{"formula": "molybdenum", "sg": "Im3̄m", "case": "interstitial P atom, PH₃ and H₂ partial pressures of 1 bar each, compound formation neglected", "xc": "r2SCAN", "remark": "not checked against measurements", "log10 of the phosphorus solubility (atoms per host atom) at 100 °C": -51.1, "log10 of the phosphorus solubility (atoms per host atom) at 400 °C": -28.0, "log10 of the phosphorus solubility (atoms per host atom) at 800 °C": -17.1}